Simulation summary

Formula  Space group  System  Theory  Remark  Result
zinc indium gallium sulfide Zn$_5$In$_4$Ga$_4$S$_{17}$  I-4  -  r2SCAN+rVV10  -  formation energy -0.83 eV atom⁻¹
Rb6Ta5V5O28  Pm  -  r2SCAN  -  V/N 14.0 Å^3/atom
Mg$_2$SiS$_2$O$_6$F$_8$  C2/m  -  r2SCAN+rVV10  -  formation energy -2.62 eV atom⁻¹
Pt2Al3  P-3m1  -  r2SCAN  -  V/N 15.9 Å^3/atom
intermetallic Sc$_3$Zr$_4$Pd$_4$  I4/mmm  -  r2SCAN  the magnetic order is undecided  magnetic moment per atom 0.14 μ_B/atom
copper zinc phosphide Cu$_{17}$ZnP$_9$  I-4m2  (301) surface, slab: large  r2SCAN  -  ΔE$_{ads}$(H$_2$O) at the r²SCAN level -0.61 eV; ΔE$_{ads}$(NH$_3$) at the r²SCAN level -1.03 eV; ΔE$_{ad}$(H$_2$O) − ΔE$_{ad}$(NH$_3$) from DFT with r²SCAN 0.42 eV
intermetallic YFe$_3$  R-3m  -  r2SCAN  -  V/N 15.7 Å^3/atom
ilmenite-type MnSnO$_3$  -  element: Mn  PBEsol+U+V (U and V by linear response)  -  maximum local magnetic moment (PBEsol+U+V) 4.21 Bohr magnetons